Calculations on SnGeSi4 (P-1) with GFN1-xTB (tight binding) yield a highest phonon frequency at q = 0 for the cell used in the calculation of 470.4 cm⁻¹ and a mixing energy relative to GeSi$_2$ and SnSi$_2$ in the C2/m structure of -63.57 meV atom⁻¹. Calculations on AlGa3P4 (P-43m) with PBE yield a highest phonon frequency at q = 0 for the cell used in the calculation of 417.3 cm⁻¹ and a mixing energy relative to AlP and GaP in the F$\bar{4}$3m structure of 2.277 meV atom⁻¹. Calculations on beta-Ge$_3$N$_4$ with PBEsol yield a highest phonon frequency at q = 0 for the cell used in the calculation of 890.2 cm⁻¹. With PBEsol, we obtain for TiSnSi8C10 (R3m) a highest phonon frequency at q = 0 for the cell used in the calculation of 930.9 cm⁻¹. With CHGNet 0.3.0 (machine-learned potential), we obtain for AlIn2GaP4 (P-42m) a highest phonon frequency at q = 0 for the cell used in the calculation of 273.4 cm⁻¹ and a mixing energy relative to In$_3$GaP$_4$ and Al$_3$GaP$_4$ in the P$\bar{4}$3m structure of -11.01 meV atom⁻¹. With GFN1-xTB (tight binding), we obtain for monoclinic ordered AlAs$_{0.5}$P$_{0.25}$Sb$_{0.25}$ (Pm) a highest phonon frequency at q = 0 for the cell used in the calculation of 413.2 cm⁻¹ and a mixing energy relative to Al$_4$As$_3$Sb and Al$_4$P$_3$Sb in the Amm2 structure of -10.76 meV atom⁻¹. Calculations on an ultrathin sheet of ordered In$_{0.5}$Ga$_{0.5}$S with PET-MAD-S 1.6 (machine-learned potential) yield a highest phonon frequency at q = 0 for the cell used in the calculation of 344.0 cm⁻¹ and a mixing enthalpy ΔH$_{mix}$ with respect to GaS and InS in the same 2D structure of 16.31 meV atom⁻¹. Calculations on La6In8GaGe (I4/m) with PET-OMAD-S (machine-learned potential) yield a highest phonon frequency at q = 0 for the cell used in the calculation of 185.9 cm⁻¹ and a mixing energy relative to La$_3$In$_4$Ge and La$_3$In$_4$Ga in the I4/mcm structure of -22.86 meV atom⁻¹. With MACE-MPA-0+D3(BJ) (machine-learned potential), we obtain for orthorhombic SnHfSi$_2$O$_8$ (Imm2) a highest phonon frequency at q = 0 for the cell used in the calculation of 896.2 cm⁻¹. Calculations on SnSiC2 (P-6m2) with rVV10 yield a highest phonon frequency at q = 0 for the cell used in the calculation of 973.2 cm⁻¹. With CHGNet 0.3.0 (machine-learned potential), we obtain for tetragonal ordered Al$_{0.5}$In$_{0.25}$Ga$_{0.25}$P (P$\bar{4}$2m) a highest phonon frequency at q = 0 for the cell used in the calculation of 289.4 cm⁻¹ and a mixing energy relative to In$_3$GaP$_4$ and Al$_3$GaP$_4$ in the P$\bar{4}$3m structure of -15.32 meV atom⁻¹. With MACE-MPA-0 (machine-learned potential), we obtain for orthorhombic ordered Ba$_{0.5}$Sr$_{0.5}$PtSb$_3$ (Amm2) a highest phonon frequency at q = 0 for the cell used in the calculation of 139.6 cm⁻¹ and a mixing energy relative to BaPtSb$_3$ and SrPtSb$_3$ in the I4mm structure of 2.726 meV atom⁻¹.